DFT results

According to PBEsol on HSE06 geometries, the tin–iron complex (Sn_{Ga}–Fe_{Ga}) in GaN (gallium mononitride) (Q = +1, S = 5/2, point group ~Cs) has a total net spin on iron atoms of 3.82 electrons, a total net spin on gallium atoms of 0.17 electrons, a total net spin on nitrogen atoms of 1.00 electrons and a total net spin on tin atoms of 0.01 electrons.